Compound	Functional	Remark	Result
a-Ti$_{0.50}$Si$_{0.50}$/Si contact sample 23 with interstitial Sn in the film (site 1, neighbors: 4 Ti, 5 Si)	r²SCAN	-	volume added by the dopant 18.0 Å³; energy left once the dopant is taken out 0.00058 eV; volume change left once the dopant is taken out, in size 0.030 Å³
Σ27(115) grain boundary in Cu with C in hole 1 and S for its roomy atom and its tight atom taken out	r2SCAN (our DFT code, relaxing)	-	segregation energy per defect -0.652 eV; boundary energy 0.0415 J/m²; excess volume 1.72 Å; specific resistance 0.7622 fΩ m²
a Σ11(332) grain boundary in Mo	LDA (SIESTA, unrelaxed, minimal basis)	-	specific resistance 0.5369 fΩ m²
O-covered Zr(0001) prepared by dosing 1 L of O$_{2}$ at 300 K	BEEF-vdW (VASP)	-	adsorption energy of the last O atoms -5.75 eV; mean O adsorption energy -5.74 eV
O$_{ads}$ on Cd/Ag(111) capped with one monolayer of Ru (strain = -2%)	the mean of r2SCAN and BEEF-vdW	-	O adsorption energy at 1/4 ML -3.66 eV; O adsorption energy from 1/4 to 1/2 ML -3.38 eV; O adsorption energy from 1/2 to 1 ML -2.45 eV; change in work function at 1/4 ML 0.17 eV; upright O vibration at 1/4 ML 443 cm⁻¹; energy of swapping the top two layers under oxygen 0.65 eV/atom
Se hopping along Si⁰-Si²⁺-O at a Si(001)/SiO2 interface, model B (entry 21: Si-Si 2.35 Å, Si-O-Si 142°) at -6.0% strain	PET-MAD (a learned potential)	-	energy change in the hop 2.35 eV; migration barrier 2.81 eV
P for Si in plane 3 (site 4, with 4 Si as neighbours) at a contact of amorphous Co0.50Si0.50 on Si, sample 2	a tunnelling model on HSE06 + SOC	-	log10 of the contact resistivity in Ω cm² -9.30
Σ13(320) boundary in rhodium with one sulfur atom in interstice 1, another replacing the host atom at the tight site and silicon replacing the host atom at the loose site	r2SCAN (VASP, on a learned potential's structure, coarse mesh)	-	segregation energy per defect -1.14 eV; boundary energy -0.516 J/m²
B migration along Si⁰–C–O (C on the Si³⁺ site) at the Si(110)/SiO$_{2}$ interface (model A, entry 1, Si–Si = 2.33 Å, ∠Si–O–Si = 125°)	PET-MAD (a learned potential)	-	energy change in the hop -1.62 eV; migration barrier 0.32 eV
O2 on Re(0001) at -4.8% strain, with oxygen at 3/4 ML	BEEF-vdW (Quantum ESPRESSO, free layers: 2, layers: 4)	may be unconverged	work function before O2 arrives 6.78 eV
oxygen on Al(111) at +2% strain	HSE06 (our DFT code, free layers: 2, k points: 12, layers: 4)	-	O adsorption energy at 1/4 ML -4.46 eV; O adsorption energy from 1/4 to 1/2 ML -4.90 eV; O adsorption energy from 1/2 to 1 ML -5.15 eV; change in work function at 1/4 ML -0.11 eV
O–Si(IV)–O jump of aluminum around site 27 in model B of amorphous SiO$_{2}$ (∠Si–O–Si = 128° and 129°)	PET-MAD (a learned potential)	-	formation energy relative to the atom in crystalline Si 2.17 eV; energy change in the hop 0.307 eV
C-doped Ru (10$\bar{1}$1) grain boundary (dopant at interstitial position 3, cell enlarged 2-fold)	PET-MAD (a learned potential)	-	segregation energy per defect -0.0957 eV; boundary energy 0.34 J/m²; excess volume 0.315 Å
Σ11(332) copper grain boundary containing an interstitial carbon impurity at site 1	PET-MAD (a learned potential)	-	segregation energy per defect -0.42 eV; boundary energy 0.544 J/m²; excess volume 0.313 Å
interfacial B diffusion step in Si(110)/SiO$_{2}$ (model E, entry 21, path Si⁰→Si²⁺→O, r(Si-Si) = 2.37 Å, θ(Si-O-Si) = 134°, charge = +1)	PET-MAD (a learned potential)	-	formation energy relative to the atom in crystalline Si and a host with the same charge 2.02 eV; energy change in the hop 0.984 eV
substitutional selenium impurity at the amorphous-Ti$_{0.50}$Si$_{0.50}$-on-Si contact (sample 23, atomic plane 2, Si site 4, first shell of 2 Ti and 3 Si)	a tunnelling model on HSE06 + SOC	-	log10 of the contact resistivity in Ω cm² -9.23
Al hopping along O-Si⁴⁺-NH(for O) in amorphous SiO2, model A (around 79: Si-O-Si 137° and 138°) at -4.0% strain	r2SCAN (VASP, on a learned potential's structure)	-	energy change in the hop 1.37 eV; migration barrier 1.37 eV
a Σ27(552) grain boundary in Mo, second form, with S for its roomy atom and S for its tight atom	PET-MAD (a learned potential)	-	segregation energy per defect -1.64 eV; excess volume 1.05 Å
As-on-Si defect in atomic layer 3 (site 4, next to 4 Si atoms) of the Si/amorphous Ti$_{0.50}$Si$_{0.50}$ junction, sample 14	r2SCAN (VASP, relaxed)	-	segregation energy from the bulk -0.8 eV; shift of the electron barrier -0.0736 eV; volume added by the dopant 4.54 Å³
O$_{2}$ on Ir(111) subjected to -1.8% strain in the presence of 3/4 ML of O adatoms	BEEF-vdW (VASP, free layers: 2, layers: 4)	-	O2 dissociation barrier 1.3 eV; O2 dissociative adsorption energy 0.594 eV; work function before O2 arrives 6.62 eV
Σ13(510) grain boundary in Cu with vacancies at both the loose site and the tight site	PET-MAD (a learned potential)	-	segregation energy per defect -0.403 eV; excess volume 0.708 Å
AlI + H$_{3}$Si–SiH$_{3}$ insertion reaction	OrbMol (a learned potential, on PBE0 structures)	-	insertion barrier 137.82 kJ/mol; reaction energy -56.15 kJ/mol; singlet-triplet gap of the attacker 121.99 kJ/mol
S_Si at the a-Ti$_{0.50}$Si$_{0.50}$/Si interface (wide sample 1, layer 1, site 6, nearest neighbors: 4 Ti, 3 Si)	a tunnelling model on r2SCAN (VASP, unrelaxed)	-	log10 of the contact resistivity in Ω cm² -9.39
S hopping in a-SiO$_{2}$ (path Ga–O–Si⁴⁺, Ga replacing Si⁴⁺, model B, across 2, θ(Si–O–Si) = 117°)	PET-MAD (a learned potential)	-	energy change in the hop 0.464 eV; migration barrier 0.775 eV
(20$\bar{2}$1) grain boundary in ruthenium with oxygen occupying interstitial position 1	PET-MAD (a learned potential)	-	segregation energy per defect -1.10 eV; excess volume 0.366 Å
a Σ5(210) grain boundary in Co with its tight atom taken out, in a 2-fold cell	PET-MAD (a learned potential)	-	segregation energy per defect -1.35 eV; boundary energy 1.82 J/m²; excess volume 0.295 Å
CHCl + H$_{3}$Si–SiF$_{3}$ insertion reaction	OrbMol (a learned potential, on PBE0 structures)	-	insertion barrier -21.56 kJ/mol; reaction energy -404.79 kJ/mol; singlet-triplet gap of the attacker 23.38 kJ/mol
a Σ3(111) grain boundary in Cu with S for its roomy atom, in a 5-fold cell	PET-MAD (a learned potential)	-	segregation energy per defect -0.0290 eV; boundary energy 0.00470 J/m²; excess volume 0.489 Å
O$_{ads}$ on Os/Ru(0001) capped with one monolayer of Ir (strain = -3.5%)	the mean of r2SCAN and BEEF-vdW	-	O adsorption energy at 1/4 ML -1.28 eV; O adsorption energy from 1/4 to 1/2 ML -0.906 eV; change in work function at 1/4 ML 0.52 eV; upright O vibration at 1/4 ML 522 cm⁻¹; energy of swapping the top two layers under oxygen -0.22 eV/atom
O$_{ads}$ on Ir/Pt(111) capped with one monolayer of Pd (strain = +2.5%)	PET-MAD (a learned potential)	-	O adsorption energy at 1/4 ML -2.27 eV; O adsorption energy from 1/4 to 1/2 ML -1.69 eV; O adsorption energy from 1/2 to 1 ML -0.618 eV; upright O vibration at 1/4 ML 430 cm⁻¹
O$_{2}$ on 1 ML Os/W(110) at an oxygen coverage of 3/4 ML	PET-MAD (a learned potential)	-	O2 dissociation barrier 0.00 eV; O2 dissociative adsorption energy -5.43 eV
oxygen on a monolayer of Zn on Re(0001)	RPA (GPAW)	-	O adsorption energy at 1/4 ML -2.09 eV; O adsorption energy from 1/4 to 1/2 ML -1.83 eV; O adsorption energy from 1/2 to 1 ML 0.305 eV